LuCoPO [P4/nmm, no. 129] / DFT (r2SCAN) / theoretical band gap: 0.00 eV